Calculated properties

PBEsol (partly with r2SCAN force constants) + T-matrix and Boltzmann transport run on 3C-SiC in F-43m, In on C's site, charge +1, 2 unpaired electrons, no free-carrier scattering, 1e20 defects/cm³ (remark: the same calculation in r2SCAN missed its lab check on dopants that give free carriers; the defect's scattering is probably a little low; leaves out scattering by the defect's spin or reorientation; may not be converged in the phonon mesh; rough, as its electronic state depends on the k-points) finished: lattice thermal conductivity at 300 K (free paths limited by boundaries to 20 nm) = 25.6 W/(m K), lattice thermal conductivity at 300 K (free paths limited by boundaries to 100 nm) = 48.8 W/(m K), lattice thermal conductivity at 300 K (free paths limited by boundaries to 1000 nm) = 69.9 W/(m K)
r2SCAN + T-matrix and Boltzmann transport run on ZnInGaO4 in R3m, Ir on Zn's site, ordered model, charge +3, no free-carrier scattering, 1e20 defects/cm³ (remark: this method missed its lab check on dopants that give free carriers; the defect's scattering is probably a little low; the real, disordered material conducts heat much less well) finished: lattice thermal conductivity at 300 K (perpendicular to c) = 17.5 W/(m K), lattice thermal conductivity at 300 K (along c) = 13.0 W/(m K)